Computed values

compound  space group  case  method  remark  result  expt.
Sb4As3I3  Cm  ε_[001] = +4.5%, uniaxial  PBE+D3(BJ)  -  lattice parameter a 20.60 Å; length of lattice vector b 4.036 Å; length of lattice vector c 7.370 Å; mass density 5.950 g cm⁻³; mean nearest-neighbour distance 2.866 Å; distance from iodine to the closest atom in its first coordination shell 3.063 Å  -
Cu  -  -  SevenNet-0 (machine-learned potential)  -  polycrystalline shear modulus in the Voigt-Reuss-Hill approximation 37.86 GPa; modulus of elasticity (Hill average) 104.4 GPa; elastic tensor component C11 175.8 GPa; elastic tensor component C12 126.6 GPa; elastic tensor component C44 50.51 GPa  shear modulus 45 GPa (291 K), Young's modulus 117 GPa (hard temper), C11 166.1 GPa (fcc, single crystal, 298 K, adiabatic), C12 121 GPa (fcc, single crystal, 298 K), C44 75.1 GPa (fcc, single crystal, 298 K)
BiNbTe4  Imma  (010)-plane biaxial strain: -0.5%  optB88-vdW  -  volume per atom 35.1 Å³/atom  -
ordered In0.75Ga0.25H3  R-3m  -  LDA  -  lowest optical phonon frequency at Γ (imaginary shown as negative) 42.95 cm-1  -
InSc3O6  Cm  -  GGA-PBEsol  -  volume per atom 12.3 Å³/atom  -
SrMg2P2  P-3m1  -  GGA-PBE  -  elastic tensor component C33 99.44 GPa; elastic tensor component C44 44.63 GPa  -
Zr2Ti2Hf3Si5  C2  -  PW91  -  calculated band gap E_g 0.00 eV  -
ordered Si0.875Ge0.125  P-43m  (001)-plane biaxial strain: +2.4%  GFN1-xTB (tight binding)  -  calculated minimum direct band gap 0.161 eV  -
ScAlO3  R32  +1.5% biaxial strain in the (11-20) plane, other dimensions held  rigid-ion Morse (force field)  -  energy difference ΔE with respect to the unstrained lattice 7.222 meV per atom; avg. in-plane stress (+ = tension) 7.380 GPa  -
AlSb  I-4m2  -  GGA-PBEsol  -  heat of formation 0.05 eV atom⁻¹  AlSb (zincblende, F-43m): formation enthalpy -50.2 kJ/mol (300 K)
ordered Sn0.2Si0.8C  Imm2  (001)-plane biaxial strain: -1%  mBJ  -  m_e* 0.33 mₑ  -
In2CO  P4/mmm  -  PBE+D4  doubtful: it includes the strain energy of another functional's geometry  heat of formation -0.05 eV atom⁻¹  -
BaTi2O5  C2/m  (001)-plane biaxial strain: -1.5%  GGA-PBE  -  longest O–X distance (X = first-shell neighbor) 2.217 Å; perpendicular strain ε_⊥ along the (001) normal 2.263 %  -
ZrRuBi  P-62m  external pressure of 6 GPa  GGA-PBE  -  calculated band gap E_g 0.00 eV  -
GeBi2Sb2Se7  P3m1  -  PBE0@PBE  doubtful: the step to a band edge, which was taken from another method's bands, may not hold here  calculated band gap E_g 0.72 eV  -
MoGeSi  I4mm  -  GGA-PBE  -  DOS(E_F) 0.112 states/eV per atom  -
Ti3TaNb4Ru8  P4mm  -  r²SCAN  doubtful  longest Ru–X distance (X = first-shell neighbor) 3.403 Å  -
Y6ScInN8  C2/m  -  PET-OMat-S (machine-learned potential)  without LO-TO splitting  highest phonon wavenumber at q = 0 (without LO–TO splitting) 557 cm-1  -
Hf2IrAgSn2  R3m  +1.6% uniaxial strain along [1-100]  LDA  -  mean transverse strain ε_trans -0.458 %  -
PdFe  R-3m  -  GGA-PBEsol  -  mass density 10.10 g cm⁻³; mean nearest-neighbour distance 2.648 Å; lattice parameter a 2.676 Å; length of lattice vector c 12.90 Å; mean Pd-site bond distance (CN = 12) 2.662 Å  -
PbSi3C4  P3m1  -  GGA-PBEsol  -  lowest optical phonon frequency at Γ (imaginary shown as negative) 86.25 cm-1  -
pyrochlore Y2Hf2O7  -  -  SevenNet-0 (machine-learned potential)  -  volume per atom 13.2 Å³/atom  -
Ca3In2  P4/mbm  -  SevenNet-l3i5 (machine-learned potential)  -  elastic tensor component C44 19.06 GPa; Poisson's ratio (Hill) 0.323; longitudinal wave speed c_L in a polycrystal 3.583 km/s; polycrystalline transverse sound velocity 1.833 km/s; Debye temperature (elastic) 192.3 K  -
Zn3Te2S  Cmc21  -  GGA-PBEsol  -  hole effective mass (harmonic mean over directions) 0.310 mₑ  -
TiNi2Zn  Pmmm  -  LDA  -  N(E) within ~0.2 eV of E_F 0.849 states/eV per atom; mean Fermi velocity ⟨v_F⟩ 3.020 10⁵ m/s  -
HfSSe  P3m1  (0001)-plane biaxial strain: +2%  GGA-PBE  -  calculated minimum direct band gap 1.543 eV  -
CuAu-ordered GaAlAs2  P-4m2  +2% biaxial strain in the (001) plane, other dimensions held  SCAN  -  energy difference ΔE with respect to the unstrained lattice 9.498 meV per atom; avg. in-plane stress (+ = tension) 3.160 GPa  -
high tridymite (SiO2)  -  -  GLLB-SC  -  calculated band gap E_g 10.04 eV  SiO2 (quartz, P3121): band gap 9.0 eV (approximate)
Ru3Ir  R-3m  -  GGA-PBEsol  -  mass density 15.19 g cm⁻³; mean nearest-neighbour distance 2.658 Å; lattice parameter a 2.675 Å; length of lattice vector c 26.23 Å; mean Ir-site bond distance (CN = 12) 2.688 Å  -
Ga2BP3  Imm2  -  GGA-PBEsol  -  lattice parameter a 3.589 Å; length of lattice vector b 10.85 Å; length of lattice vector c 5.198 Å; mass density 3.990 g cm⁻³; mean nearest-neighbour distance 2.104 Å; distance from gallium to the closest atom in its first coordination shell 2.314 Å  -
ordered YCI0.5Br0.5  -  two-dimensional structure, uniaxially strained in-plane by +1.5%, normal to a shortest lattice vector  GGA-PBE  -  energy difference ΔE with respect to the unstrained lattice 0.801 meV per atom; uniaxial membrane stress (negative in compression) 0.957 N/m  -
NaS  Pm-3m  -  PET-MAD-S 1.6 (machine-learned potential)  -  energy difference ΔE with respect to the P63/mmc phase 428.8 meV per atom  -